First-principles data

The (010) facet of Ni₃PtSi₄ (P2₁/m, monoclinic) (3.4 Å thin film) was studied in r²SCAN+rVV10, where its vacuum work function equals 4.99 eV.

Within AM05, gold substituting for platinum (AuPt) in BaNPt (P4₂/mmc, tetragonal) (1 out of 8) (remark: doubtful: it includes the strain energy of another functional's geometry) is found to have an energy of substitution of 1.19 eV.